W4Ir2PtAg (Pmm2), -1% biaxial strain in the (001) plane
functional: r2SCAN
lattice constant a: 2.736 Å
lattice constant b: 4.443 Å
lattice constant c: 9.924 Å
density: 19.58 g/cm³
mean distance to the nearest neighbour: 2.734 Å
shortest distance from Ir to its first shell of neighbours: 2.732 Å

ScZr2In3 (Cmmm)
functional: r2SCAN
lattice constant a: 4.463 Å
lattice constant b: 13.42 Å
lattice constant c: 4.410 Å
density: 7.187 g/cm³
mean distance to the nearest neighbour: 3.137 Å
shortest distance from Sc to its first shell of neighbours: 3.137 Å

GdY2Ag3In3 (Amm2), +0.5% biaxial strain in the (001) plane
functional: PBEsol
lattice constant a: 4.029 Å
lattice constant b: 13.33 Å
lattice constant c: 7.622 Å
density: 8.140 g/cm³
mean distance to the nearest neighbour: 2.917 Å
shortest distance from In to its first shell of neighbours: 2.810 Å

theta-Ni2Si (P63/mmc)
functional: r2SCAN
lattice constant a: 3.872 Å
lattice constant c: 4.927 Å
density: 7.551 g/cm³
mean distance to the nearest neighbour: 2.312 Å
measured: a = 3.805, c = 4.89 Å (θ (Ni2In type)), density 7.88 g/cm³ (θ, hexagonal, X-ray)

GaSb (Pa-3), +0.8% biaxial strain in the (111) plane
functional: r2SCAN
lattice constant a: 7.543 Å
density: 5.927 g/cm³
mean distance to the nearest neighbour: 2.635 Å
shortest distance from Ga to its first shell of neighbours: 2.631 Å
longest distance from Ga to its first shell of neighbours: 2.725 Å
strain normal to the (111) plane: -0.414 %
measured: unstrained GaSb (sphalerite, F-43m): density 5.619 g/cm³

MgAu2Al (Fm-3m)
functional: r2SCAN
lattice constant a: 6.430 Å
density: 11.12 g/cm³
mean distance to the nearest neighbour: 2.784 Å

ZrMo2SnSe8 (P2/m), at 2 GPa
functional: r2SCAN+rVV10
lattice constant a: 6.216 Å
lattice constant b: 3.572 Å
lattice constant c: 11.98 Å
density: 6.454 g/cm³
mean distance to the nearest neighbour: 2.612 Å
shortest distance from Mo to its first shell of neighbours: 2.575 Å

Fe₃Pd₅ (Cmmm), spins ferromagnetic
functional: r2SCAN
lattice constant a: 7.609 Å
lattice constant b: 7.793 Å
lattice constant c: 3.804 Å
density: 10.30 g/cm³
mean distance to the nearest neighbour: 2.660 Å

HfPt2Se6 (C2/m)
functional: r2SCAN+rVV10
lattice constant a: 13.87 Å
lattice constant b: 3.730 Å
lattice constant c: 8.305 Å
density: 8.352 g/cm³
mean distance to the nearest neighbour: 2.537 Å
β of the conventional cell: 105.3 °

ordered In₀.₁₂₅Ga₀.₆₂₅Al₀.₂₅P₀.₂₅As₀.₇₅ (Fmm2), -3% biaxial strain in the (001) plane
functional: r2SCAN
lattice constant a: 7.781 Å
lattice constant b: 7.781 Å
lattice constant c: 23.28 Å
density: 4.848 g/cm³
mean distance to the nearest neighbour: 2.414 Å
shortest distance from Ga to its first shell of neighbours: 2.376 Å

Zr3Ti5Si8 (Pm)
functional: r2SCAN
lattice constant a: 6.707 Å
lattice constant b: 3.696 Å
lattice constant c: 10.26 Å
density: 4.816 g/cm³
mean distance to the nearest neighbour: 2.520 Å
β of the conventional cell: 90.41 °

MoReS3Se (P3m1), at 2 GPa
functional: rev-vdW-DF2
lattice constant a: 3.206 Å
lattice constant c: 11.97 Å
density: 7.127 g/cm³
mean distance to the nearest neighbour: 2.422 Å
shortest distance from Se to its first shell of neighbours: 2.529 Å
longest distance from Se to its first shell of neighbours: 2.529 Å

AuBe5-type UNi₅, +4.5% biaxial strain in the (111) plane
functional: r2SCAN
lattice constant a: 6.817 Å
density: 11.20 g/cm³
mean distance to the nearest neighbour: 2.467 Å
shortest distance from U to its first shell of neighbours: 2.734 Å
longest distance from U to its first shell of neighbours: 3.021 Å
strain normal to the (111) plane: -3.817 %
measured: unstrained UNi5 (F-43m): density 11.3 g/cm³; unstrained UNi5 (UNi5 type (AuBe5 type), cubic, F-43m): a = 6.78 Å (X-ray diffraction)

HfTaTi2O8 (C2/m), +4.5% biaxial strain in the (001) plane
functional: r2SCAN
lattice constant a: 9.841 Å
lattice constant b: 6.449 Å
lattice constant c: 4.447 Å
density: 6.864 g/cm³
mean distance to the nearest neighbour: 2.023 Å
shortest distance from O to its first shell of neighbours: 2.014 Å

SrMg₂Pt₄Si₄ (I4̄2m), at 5 GPa
functional: r2SCAN
lattice constant a: 6.882 Å
lattice constant c: 8.262 Å
density: 8.732 g/cm³
mean distance to the nearest neighbour: 2.431 Å
mean distance from the Pt site to its 4 nearest neighbours: 2.404 Å

Sc₅MnBi₃ (P6₃/mcm)
functional: PBE
lattice constant a: 8.872 Å
lattice constant c: 6.038 Å